When Zn₃SnSiAs₄Se (Imm2, orthorhombic) (temperature: 300) is calculated with Boltzmann equation in PET-MAD, on a structure that the potential relaxed and DFT didn't, the wave-like tunneling fraction of κ_L at 300 K from the Boltzmann transport equation with a machine learning potential is 0.65 %, the 4-phonon scattering normalised by total scattering for heat-transporting modes at 300 K (phonon Boltzmann equation, MLFF) is 10.4 %, the phonon mean free path at 50% cumulative lattice thermal conductivity at 300 K (BTE, machine-learning potential) is 129.4 nm, the phonon thermal conductivity along a at 300 K from the BTE with MLIP force constants is 16.56 W m-1 K-1, the lattice thermal conductivity along the b axis at 300 K from the Boltzmann transport equation with a machine-learning potential is 17.05 W m-1 K-1 and the lattice thermal conductivity κ_L in the c direction at 300 K from the phonon BTE with a machine learning interatomic potential is 9.16 W m-1 K-1.
When GaAlO₃ (C2/m, monoclinic) (temperature: 300) is calculated with Boltzmann equation in PET-MAD, on a structure that the potential relaxed and DFT didn't, the wave-like tunneling fraction of κ_L at 300 K from the Boltzmann transport equation with a machine learning potential is 1.27 %, the 4-phonon scattering normalised by total scattering for heat-transporting modes at 300 K (phonon Boltzmann equation, MLFF) is 3.1 %, the phonon mean free path at 50% cumulative lattice thermal conductivity at 300 K (BTE, machine-learning potential) is 61.5 nm, the phonon thermal conductivity along a at 300 K from the BTE with MLIP force constants is 18.41 W m-1 K-1, the lattice thermal conductivity along the b axis at 300 K from the Boltzmann transport equation with a machine-learning potential is 33.83 W m-1 K-1 and the lattice thermal conductivity κ_L in the c direction at 300 K from the phonon BTE with a machine learning interatomic potential is 22.21 W m-1 K-1.
When KCaCrO₄F (P2₁/c, monoclinic) (temperature: 300) is calculated with Boltzmann equation in PET-OMat, on a structure that the potential relaxed and DFT didn't, the wave-like tunneling fraction of κ_L at 300 K from the Boltzmann transport equation with a machine learning potential is 48.63 %, the 4-phonon scattering normalised by total scattering for heat-transporting modes at 300 K (phonon Boltzmann equation, MLFF) is 23.1 %, the phonon mean free path at 50% cumulative lattice thermal conductivity at 300 K (BTE, machine-learning potential) is 5.5 nm, the phonon thermal conductivity along a at 300 K from the BTE with MLIP force constants is 0.59 W m-1 K-1, the lattice thermal conductivity along the b axis at 300 K from the Boltzmann transport equation with a machine-learning potential is 0.78 W m-1 K-1 and the lattice thermal conductivity κ_L in the c direction at 300 K from the phonon BTE with a machine learning interatomic potential is 0.91 W m-1 K-1.
When Pb₄TiSn₂TeO₁₃ (P2₁, monoclinic) (temperature: 300) is calculated with Boltzmann equation in PET-MAD, on a structure that the potential relaxed and DFT didn't, the wave-like tunneling fraction of κ_L at 300 K from the Boltzmann transport equation with a machine learning potential is 67.00 %, the 4-phonon scattering normalised by total scattering for heat-transporting modes at 300 K (phonon Boltzmann equation, MLFF) is 12.0 %, the phonon mean free path at 50% cumulative lattice thermal conductivity at 300 K (BTE, machine-learning potential) is 1.0 nm, the phonon thermal conductivity along a at 300 K from the BTE with MLIP force constants is 0.86 W m-1 K-1, the lattice thermal conductivity along the b axis at 300 K from the Boltzmann transport equation with a machine-learning potential is 0.89 W m-1 K-1 and the lattice thermal conductivity κ_L in the c direction at 300 K from the phonon BTE with a machine learning interatomic potential is 0.99 W m-1 K-1.